DFT results

crystal & system & theory & remark & result \\
\hline
am-InGaZnO4 & Ga atom (with a share of the trapped electrons; neighbours O at 1.87, 1.92 and 1.96 Å; nearest metal Zn at 2.35 Å; 2.56 Å from the defect) at interstitial H (charge -1; as a hydroxyl; nearest metals Zn at 2.3 Å, Zn at 2.5 Å, Ga at 2.6 Å, Zn at 2.6 Å and Ga at 2.7 Å) & r2SCAN meta-GGA & not checked against measurements; a learned potential made the glass; metals trap two of the electrons, and in HSE06 such forms are almost never as stable as charge +1; without the cell's charged background, about 0.2 eV higher per unit of positive charge; with the core hole its sign may differ & initial-state Ga 1s binding-energy shift (relative to its element's mean in the defect-free film) -0.11 eV; initial-state Ga 1s binding-energy shift (relative to the same atom without the defect) 0.33 eV \\
amorphous ternary oxide containing indium and gallium in a mole ratio of 1 to 2 & Ga atom (neighbours O at 1.87, 1.90, 1.91, 1.98 and 1.99 Å; nearest metal Ga at 3.05 Å), non-defective cell, melt-quench realization 2 & r2SCAN meta-GGA & not checked against measurements; a learned potential made the glass & initial-state Ga 1s binding-energy shift (relative to its element's mean in the defect-free film) 0.12 eV \\
a-InGaZnO (In:Ga:Zn = 2:1:2) & Ga atom (bonded to 5 O; 3.36 Å from the defect) at an O vacancy holding one H (charge +1; as H on metal; the missing O was bonded to 2 In and 2 Zn; nearest metals Zn at 1.8 Å, Zn at 1.9 Å, In at 2.2 Å, In at 2.6 Å and Ga at 3.4 Å) & r2SCAN meta-GGA & not checked against measurements; a learned potential made the glass; without the cell's charged background, about 0.2 eV higher per unit of positive charge; with the core hole its sign may differ & initial-state Ga 1s binding-energy shift (relative to its element's mean in the defect-free film) -0.04 eV; initial-state Ga 1s binding-energy shift (relative to the same atom without the defect) -0.02 eV \\
amorphous ternary oxide containing indium and gallium in a mole ratio of 1 to 1 & Ga atom (bonded to 4 O; 3.24 Å from the defect) at interstitial H (charge -1; as H on metal; nearest metals In at 1.7 Å, In at 2.0 Å, Ga at 3.2 Å, Ga at 3.5 Å and In at 3.5 Å) & r2SCAN meta-GGA & not checked against measurements; a learned potential made the glass; usually not the lowest form at this charge; includes a lasting rearrangement of the glass; without the cell's charged background, about 0.2 eV higher per unit of positive charge; with the core hole its sign may differ & initial-state Ga 1s binding-energy shift (relative to its element's mean in the defect-free film) -0.13 eV; initial-state Ga 1s binding-energy shift (relative to the same atom without the defect) 0.02 eV \\
a-InGaZnO (In:Ga:Zn = 3:2:1) & Ga atom (neighbours O at 1.83, 1.85, 1.86 and 1.92 Å; nearest metal Zn at 2.79 Å; 2.92 Å from the defect) at interstitial H (charge +1; as a hydroxyl; nearest metals In at 2.5 Å, In at 2.7 Å, In at 2.7 Å, In at 2.9 Å and Ga at 2.9 Å) & r2SCAN meta-GGA & not checked against measurements; a learned potential made the glass; without the cell's charged background, about 0.2 eV higher per unit of positive charge; with the core hole its sign may differ & initial-state Ga 1s binding-energy shift (relative to its element's mean in the defect-free film) 0.20 eV; initial-state Ga 1s binding-energy shift (relative to the same atom without the defect) 0.35 eV \\
amorphous In-Ga-Zn oxide (In:Ga:Zn = 1:4:1) & Ga atom (bonded to 4 O; 3.58 Å from the defect) at interstitial H (charge +1; as a hydroxyl; nearest metals Ga at 2.5 Å, Zn at 2.5 Å, In at 3.0 Å, Ga at 3.4 Å and In at 3.4 Å) & r2SCAN meta-GGA & not checked against measurements; a learned potential made the glass; without the cell's charged background, about 0.2 eV higher per unit of positive charge; with the core hole its sign may differ & initial-state Ga 1s binding-energy shift (relative to its element's mean in the defect-free film) 0.14 eV; initial-state Ga 1s binding-energy shift (relative to the same atom without the defect) 0.12 eV \\
amorphous In-Ga-Zn oxide (In:Ga:Zn = 3:1:1) & Ga atom (bonded to 5 O; 2.38 Å from the defect) at an O vacancy (charge +2; the missing O was bonded to 4 In; nearest metals In at 2.4 Å, Ga at 2.4 Å, In at 2.6 Å, In at 2.7 Å and In at 2.7 Å) & r2SCAN meta-GGA & not checked against measurements; a learned potential made the glass; the structure isn't a minimum in HSE06; without the cell's charged background, about 0.2 eV higher per unit of positive charge; with the core hole its sign may differ & initial-state Ga 1s binding-energy shift (relative to its element's mean in the defect-free film) 0.25 eV; initial-state Ga 1s binding-energy shift (relative to the same atom without the defect) 0.16 eV \\
amorphous ternary oxide containing gallium and zinc in a mole ratio of 2 to 1 & Ga atom (bonded to 5 O and 1 H; to 5 O without the defect; 1.76 Å from the defect) at interstitial H (charge -1; as H on metal; nearest metals Ga at 1.7 Å, Ga at 1.8 Å, Ga at 3.2 Å, Ga at 3.3 Å and Ga at 3.6 Å) & r2SCAN meta-GGA & not checked against measurements; a learned potential made the glass; usually not the lowest form at this charge; includes a lasting rearrangement of the glass; without the cell's charged background, about 0.2 eV higher per unit of positive charge; with the core hole its sign may differ & initial-state Ga 1s binding-energy shift (relative to its element's mean in the defect-free film) 0.26 eV; initial-state Ga 1s binding-energy shift (relative to the same atom without the defect) -0.07 eV \\
am-Ga2O3 & Ga atom (bonded to 4 O; to 5 O without the defect; 2.25 Å from the defect) at an O vacancy (charge 0; the missing O was bonded to 3 Ga; nearest metals Ga at 1.5 Å, Ga at 1.6 Å, Ga at 2.2 Å, Ga at 3.4 Å and Ga at 3.5 Å) & r2SCAN meta-GGA & not checked against measurements; a learned potential made the glass; with the core hole its sign may differ & initial-state Ga 1s binding-energy shift (relative to its element's mean in the defect-free film) 0.09 eV; initial-state Ga 1s binding-energy shift (relative to the same atom without the defect) 0.17 eV \\
amorphous In-Ga-Zn oxide (In:Ga:Zn = 1:2:1) & Ga atom (bonded to 5 O and 1 H; to 5 O without the defect; 1.96 Å from the defect) at an O vacancy holding two H (charge 0; as two H on metals; the missing O was bonded to 1 Ga and 3 Zn; nearest metals Zn at 1.7 Å, Zn at 1.9 Å, Zn at 1.9 Å, Ga at 2.4 Å and In at 3.5 Å) & r2SCAN meta-GGA & not checked against measurements; a learned potential made the glass; includes a lasting rearrangement of the glass; with the core hole its sign may differ & initial-state Ga 1s binding-energy shift (relative to its element's mean in the defect-free film) -0.30 eV; initial-state Ga 1s binding-energy shift (relative to the same atom without the defect) -0.02 eV \\
amorphous In-Ga oxide (In:Ga = 2:1) & Ga atom (bonded to 4 O; 3.22 Å from the defect) at an O vacancy holding one H (charge +1; as H on metal; the missing O was bonded to 1 In and 2 Ga; nearest metals Ga at 2.1 Å, Ga at 2.5 Å, In at 3.1 Å, Ga at 3.2 Å and Ga at 3.6 Å) & r2SCAN meta-GGA & not checked against measurements; a learned potential made the glass; without the cell's charged background, about 0.2 eV higher per unit of positive charge; with the core hole its sign may differ & initial-state Ga 1s binding-energy shift (relative to its element's mean in the defect-free film) 0.11 eV; initial-state Ga 1s binding-energy shift (relative to the same atom without the defect) 0.05 eV \\
amorphous In-Ga-Zn oxide (In:Ga:Zn = 1:3:2) & Ga atom (bonded to 4 O; 2.76 Å from the defect) at an O vacancy holding two H (charge +2; as one H on metal and a hydroxyl; the missing O was bonded to 1 Ga and 3 Zn; nearest metals Ga at 1.7 Å, Zn at 2.1 Å, Zn at 2.2 Å, Zn at 2.7 Å and Ga at 3.0 Å) & r2SCAN meta-GGA & not checked against measurements; a learned potential made the glass; includes a lasting rearrangement of the glass; without the cell's charged background, about 0.2 eV higher per unit of positive charge; with the core hole its sign may differ & initial-state Ga 1s binding-energy shift (relative to its element's mean in the defect-free film) 0.15 eV; initial-state Ga 1s binding-energy shift (relative to the same atom without the defect) 0.24 eV \\
a-InGaZnO (In:Ga:Zn = 1:1:2) & Ga atom (bonded to 4 O; 3.93 Å from the defect) at interstitial H (charge +1; as a hydroxyl; nearest metals In at 2.5 Å, Zn at 2.5 Å, Zn at 2.5 Å, Ga at 2.9 Å and In at 3.2 Å) & r2SCAN meta-GGA & not checked against measurements; a learned potential made the glass; without the cell's charged background, about 0.2 eV higher per unit of positive charge; with the core hole its sign may differ & initial-state Ga 1s binding-energy shift (relative to its element's mean in the defect-free film) 0.38 eV; initial-state Ga 1s binding-energy shift (relative to the same atom without the defect) 0.09 eV \\
amorphous ternary oxide containing gallium and zinc in a mole ratio of 1 to 1 & Ga atom (bonded to 4 O; to 5 O without the defect; 3.51 Å from the defect) at an O vacancy holding one H (charge +1; as H on metal; the missing O was bonded to 1 Ga and 3 Zn; nearest metals Zn at 1.7 Å, Zn at 1.8 Å, Zn at 2.6 Å, Ga at 3.2 Å and Ga at 3.2 Å) & r2SCAN meta-GGA & not checked against measurements; a learned potential made the glass; includes a lasting rearrangement of the glass; without the cell's charged background, about 0.2 eV higher per unit of positive charge; with the core hole its sign may differ & initial-state Ga 1s binding-energy shift (relative to its element's mean in the defect-free film) 0.31 eV; initial-state Ga 1s binding-energy shift (relative to the same atom without the defect) 0.20 eV \\
amorphous Ga-Zn oxide (Ga:Zn = 5:1) & Ga atom (neighbours O at 1.82, 1.89, 1.91 and 1.92 Å; nearest metal Ga at 3.11 Å; 1.91 Å from the defect) at an O vacancy (charge +2; the missing O was bonded to 4 Ga; nearest metals Ga at 1.9 Å, Ga at 2.1 Å, Ga at 2.2 Å, Ga at 2.4 Å and Ga at 3.6 Å) & r2SCAN meta-GGA & not checked against measurements; a learned potential made the glass; without the cell's charged background, about 0.2 eV higher per unit of positive charge; with the core hole its sign may differ & initial-state Ga 1s binding-energy shift (relative to its element's mean in the defect-free film) 0.57 eV; initial-state Ga 1s binding-energy shift (relative to the same atom without the defect) 0.72 eV \\
a-InGaZnO (In:Ga:Zn = 2:1:1) & Ga atom (bonded to 5 O; 3.48 Å from the defect) at interstitial H (charge +1; as a hydroxyl; nearest metals In at 2.6 Å, Ga at 2.6 Å, In at 2.7 Å, Ga at 2.8 Å and In at 2.8 Å) & r2SCAN meta-GGA & not checked against measurements; a learned potential made the glass; without the cell's charged background, about 0.2 eV higher per unit of positive charge; with the core hole its sign may differ & initial-state Ga 1s binding-energy shift (relative to its element's mean in the defect-free film) -0.07 eV; initial-state Ga 1s binding-energy shift (relative to the same atom without the defect) 0.06 eV \\
amorphous ternary oxide containing gallium and zinc in a mole ratio of 1 to 2 & Ga atom (bonded to 4 O; 2.63 Å from the defect) at interstitial H (charge -1; as H on metal; nearest metals Zn at 1.7 Å, Zn at 1.7 Å, Zn at 2.6 Å, Ga at 2.6 Å and Zn at 3.4 Å) & r2SCAN meta-GGA & not checked against measurements; a learned potential made the glass; usually not the lowest form at this charge; without the cell's charged background, about 0.2 eV higher per unit of positive charge; with the core hole its sign may differ & initial-state Ga 1s binding-energy shift (relative to its element's mean in the defect-free film) 0.07 eV; initial-state Ga 1s binding-energy shift (relative to the same atom without the defect) -0.02 eV \\